compound  symmetry  system  functional  remark  net spin moment [μB/atom]
B2 MnNi  -  (110) surface, 10.3 Å film  DFT (PBEsol)  -  2.18
NbZr2TiO8  Pmmm  -  DFT (PBE)  doubtful: the run may have ended in a false, metastable or unconverged electronic or spin state  0.00
PdCoFe  I4mm  -  DFT (PBEsol)  -  1.58
VSe2  P-3m1  -  PBE+D3(BJ)  not the ground state  0.15
TiCo  -  (110) film, about 8 Å thick, with Ga for the outermost Ti  PW91  -  0.13
MnFePdNi  P4mm  (110) surface, 7.6 Å film  r2SCAN meta-GGA  -  2.04
CuCo3  Pm-3m  -  DFT (PBEsol)  -  1.28
FeCo  Cmmm  (010) surface, 8.0 Å film  DFT (PBEsol)  -  2.24